Simulation summary

## ordered Al0.5Ga0.5 in R-3m, No. 166, -0.5% biaxial strain in the (0001) plane
LAK results
average DOS within approximately ±0.2 eV of the Fermi level: 0.362 states/eV per atom
average Fermi velocity: 15.21 10⁵ m/s

## WMo2Ge2 in P4/mbm, No. 127
LDA (VWN) results
average DOS within approximately ±0.2 eV of the Fermi level: 0.790 states/eV per atom

## NbSiSe in P4/nmm, No. 129, +1.6% biaxial strain in the (001) plane
r²SCAN+D3(BJ) results
average DOS within approximately ±0.2 eV of the Fermi level: 0.400 states/eV per atom
strain energy per atom: 7.299 meV per atom
avg. in-plane stress (+ = tension): 4.159 GPa

## copper, +1.5% uniaxial strain along [001]
r2SCAN meta-GGA results
average DOS within approximately ±0.2 eV of the Fermi level: 0.284 states/eV per atom
average Fermi velocity: 11.49 10⁵ m/s
strain energy per atom: 0.734 meV per atom
longitudinal stress in uniaxial tension (+) or compression (−): 1.441 GPa

## Li7Sn in P-1, on the lattice of Li7Al
HSE06 hybrid DFT results
average DOS within approximately ±0.2 eV of the Fermi level: 0.254 states/eV per atom

## AuPtBa4 in C2/m, No. 12
SOGGA results
average DOS within approximately ±0.2 eV of the Fermi level: 0.684 states/eV per atom

## VW2Se4Te2 in P3m1, No. 156
rev-vdW-DF2 results
average DOS within approximately ±0.2 eV of the Fermi level: 0.264 states/eV per atom
spin polarisation in the vicinity of the Fermi level: -28.32 %
largest single-site spin moment (m_max): 0.765 μB

## V5Al4 in I4/mmm, +1% biaxial strain in the (110) plane, other dimensions held
r2SCAN meta-GGA results
average DOS within approximately ±0.2 eV of the Fermi level: 0.532 states/eV per atom
avg. in-plane stress (+ = tension): 3.336 GPa

## TaS2 in R-3m
rev-vdW-DF2 results
average DOS within approximately ±0.2 eV of the Fermi level: 0.503 states/eV per atom

## Ca4Pd3PtZn2 in C2
r²SCAN+rVV10 results
average DOS within approximately ±0.2 eV of the Fermi level: 0.383 states/eV per atom

## Ga2Hf3 in P4/mbm, No. 127, +1% biaxial strain in the (001) plane
r2SCAN meta-GGA results
average DOS within approximately ±0.2 eV of the Fermi level: 0.993 states/eV per atom
strain energy per atom: 1.625 meV per atom
avg. in-plane stress (+ = tension): 0.896 GPa

## alpha-diplatinum silicide, -2% uniaxial strain along [110]
rSCAN results
average DOS within approximately ±0.2 eV of the Fermi level: 0.227 states/eV per atom
average Fermi velocity: 11.66 10⁵ m/s